First-principles data

SevenNet-0 (machine-learned potential) predicts that AlGe₂TaO₈ (I4̄m2) has an enthalpy of formation of -2.13 eV per atom.
PET-MAD-S 1.6 (machine-learned potential) predicts that Sn₂GeSi₅C₄ (Pm) has an enthalpy of formation of 0.67 eV per atom.
DFT-PBEsol gives TiSiN₂O (Cm) (remark: doubtful: it includes the strain energy of another functional's geometry) an enthalpy of formation of -1.73 eV per atom.
DFT-PBE gives ZrSiS (P4/nmm) an enthalpy of formation of -1.22 eV per atom.
DFT-PBEsol predicts that ε-TaN (P6̄2m) has an enthalpy of formation of -1.33 eV per atom. In experiments on TaN (phase not stated), the formation enthalpy is -252.3 kJ/mol (298 K).
PET-OMat-S+D3(BJ) (machine-learned potential) predicts that Mg2SnSiN4 (Pc) has an enthalpy of formation of -0.86 eV per atom.
MACE-MPA-0 (machine-learned potential) gives SnSi₂HfO₈ (Pmmm) an enthalpy of formation of -2.64 eV per atom.
DFT-PBE predicts that KIn₄ (I4/mmm) has an enthalpy of formation of -0.14 eV per atom.
RPBE gives Cd3CoSe4 (Amm2) (remark: doubtful: it includes the strain energy of another functional's geometry) an enthalpy of formation of -0.43 eV per atom.
SevenNet-0 (machine-learned potential) predicts that B₂NAs (Cm) (remark: doubtful: it relaxed to a cell whose proportions differ from the given one's by over 8%) has an enthalpy of formation of -0.15 eV per atom.
WC predicts that Ga₃PAs₂ (Pmn2₁) (remark: doubtful: it includes the strain energy of another functional's geometry) has an enthalpy of formation of -0.32 eV per atom.
PBEsol+D3(BJ) gives an atomically thin sheet of Bi₃SbO₂S₄ (remark: doubtful: it includes the strain energy of another functional's geometry) an enthalpy of formation of -0.56 eV per atom.